{"formula": "La3YGa4", "sg": "P4/mmm", "xc": "DFT (LDA)", "density of states within about 0.4 eV of the Fermi energy [states/eV per atom]": 0.637}
{"formula": "tetragonal HfZrBi", "sg": "#107", "xc": "DFT-HSE06", "density of states within about 0.4 eV of the Fermi energy [states/eV per atom]": 0.595}
{"formula": "tetragonal Y2Pt4NiAl3", "sg": "#115", "case": "neutral vacancy on the Pt sublattice (site 3 of 3), 30-site supercell", "xc": "r2SCAN+SOC", "density of states within about 0.4 eV of the Fermi energy [states/eV per atom]": 0.493}
{"formula": "Ta3W2Ru", "sg": "P4/mmm", "case": "Mn substituting for W, 1 in 8", "xc": "optB88-vdW", "density of states within about 0.4 eV of the Fermi energy [states/eV per atom]": 0.553}
{"formula": "monoclinic ordered InAs0.2Sb0.8", "sg": "#12", "case": "neutral antisite In on the Sb sublattice (site 1 of 2), 30-site supercell", "xc": "HISS", "density of states within about 0.4 eV of the Fermi energy [states/eV per atom]": 0.416}
{"formula": "β1-Cu3Al", "sg": "Fm-3m", "case": "Ti substituting for Al, 1 in 8", "xc": "MS-B86bl", "density of states within about 0.4 eV of the Fermi energy [states/eV per atom]": 0.371}
{"formula": "Hf5Ti2C7", "sg": "P-1", "case": "P substituting for C (site 2 of 4), 1 in 14", "xc": "DFT-PBEsol", "density of states within about 0.4 eV of the Fermi energy [states/eV per atom]": 0.173}
{"formula": "tetragonal Ba2SrPd4Sn3", "sg": "#115", "case": "neutral vacancy on the Sn sublattice (5-fold site), 30-site supercell", "xc": "DFT-HSE06", "density of states within about 0.4 eV of the Fermi energy [states/eV per atom]": 0.466}
{"formula": "hexagonal Y3Ge5", "sg": "#190", "xc": "DFT-HSE06", "density of states within about 0.4 eV of the Fermi energy [states/eV per atom]": 0.241}
{"formula": "rhombohedral Sc3Hf5P8", "sg": "#166", "xc": "DFT-r2SCAN", "density of states within about 0.4 eV of the Fermi energy [states/eV per atom]": 0.339}
{"formula": "WV2O5N", "sg": "Pc", "case": "far pair", "xc": "OFR2", "density of states within about 0.4 eV of the Fermi energy [states/eV per atom]": 0.380, "spin polarization near the Fermi level [%]": 97.43, "cell spin magnetic moment [μ_B]": 6, "largest atomic spin magnetic moment [μ_B]": 1.416}
{"formula": "Au5Ag6Sn", "sg": "Immm", "xc": "r2SCAN+SOC", "density of states within about 0.4 eV of the Fermi energy [states/eV per atom]": 0.279}
{"formula": "rhombohedral YNi4GaAl2", "sg": "#166", "xc": "BLYP", "remark": "doubtful: the average over energy may be far from the value at the Fermi level itself, and can even change the other way", "density of states within about 0.4 eV of the Fermi energy [states/eV per atom]": 0.504}
{"formula": "VCuGa2", "sg": "P4/mmm", "case": "neutral Ga-on-V antisite, 32-atom cell", "xc": "DFT-HSE06", "density of states within about 0.4 eV of the Fermi energy [states/eV per atom]": 0.318}
{"formula": "trigonal Ti4Nb3Pt2", "sg": "#164", "case": "neutral vacancy on the Nb sublattice (14-fold site), 36-site supercell", "xc": "DFT-HSE06", "density of states within about 0.4 eV of the Fermi energy [states/eV per atom]": 0.541}
{"formula": "Sr2CuS3", "sg": "Immm", "xc": "DFT-r2SCAN", "density of states within about 0.4 eV of the Fermi energy [states/eV per atom]": 0.122}
{"formula": "monoclinic Ta4HfB6", "sg": "#10", "xc": "DFT-r2SCAN", "density of states within about 0.4 eV of the Fermi energy [states/eV per atom]": 0.172}
{"formula": "RhAl5", "sg": "I4/mcm", "case": "Ag substituting for Rh, 12.5% Ag", "xc": "DFT-r2SCAN", "density of states within about 0.4 eV of the Fermi energy [states/eV per atom]": 0.288}
{"formula": "tetragonal Sc2Pd2Ag", "sg": "#127", "xc": "rMS-RPBEl", "density of states within about 0.4 eV of the Fermi energy [states/eV per atom]": 0.668}
{"formula": "TaMo3S6Se2", "sg": "P-6m2", "case": "Cl substituting for S (site 3 of 3), 1 in 18", "xc": "HSE06+D3(BJ)", "density of states within about 0.4 eV of the Fermi energy [states/eV per atom]": 0.257}
{"formula": "tetragonal Ag3SiTe4", "sg": "#121", "case": "Al dopant on a Si site, 1 of 5 replaced", "xc": "DFT-HSE06", "density of states within about 0.4 eV of the Fermi energy [states/eV per atom]": 0.483}
{"formula": "orthorhombic Cu3SbSe4", "sg": "#31", "xc": "r2SCAN+SOC", "density of states within about 0.4 eV of the Fermi energy [states/eV per atom]": 0.326}
{"formula": "hexagonal MoMnGaC", "sg": "#186", "case": "neutral antisite Mo on the Ga sublattice, 32-site supercell", "xc": "DFT-r2SCAN", "density of states within about 0.4 eV of the Fermi energy [states/eV per atom]": 0.501, "spin polarization near the Fermi level [%]": -2.49, "cell spin magnetic moment [μ_B]": 19.06, "largest atomic spin magnetic moment [μ_B]": 2.699}
{"formula": "tetragonal YRuIrB2", "sg": "#119", "xc": "DFT (LDA)", "density of states within about 0.4 eV of the Fermi energy [states/eV per atom]": 0.308}